Compound; Space group; Theory; Result
ZrRu₆Al₅; Immm; r2SCAN; "mean Bader basin volume (Zr) 11.5 Å³; mean Bader basin volume (Ru) 21.4 Å³; mean Bader basin volume (Al) 5.6 Å³"
TaPd12Cu6; R-3; r2SCAN; "mean Bader basin volume (Ta) 12.3 Å³; mean Bader basin volume (Pd) 15.4 Å³; mean Bader basin volume (Cu) 11.5 Å³"
CaEuPBr; R3m; r2SCAN+rVV10; "mean Bader basin volume (Ca) 14.5 Å³; mean Bader basin volume (Eu) 21.4 Å³; mean Bader basin volume (P) 36.9 Å³; mean Bader basin volume (Br) 37.7 Å³"
Sc₃SbO₇; C222₁; r2SCAN; "mean Bader basin volume (Sc) 8.7 Å³; mean Bader basin volume (Sb) 8.6 Å³; mean Bader basin volume (O) 13.1 Å³"